DFT results

Task: estimate the MS2 result for ordered Zr0.5Hf0.5O2(010) surface (P21/m) (t_film = 6.9 Å) (remark: doubtful: it includes the strain energy of another functional's geometry).
Answer: E_surf 1.40 J/m2